DFT (r2SCAN) gives the (11-20) surface of Sc2O [P-3m1] a surface formation energy of 1.28 J/m².
HSEsol predicts that Mg24Zn7BeTe32 [P-43m] has a heat of formation of -0.89 eV/atom.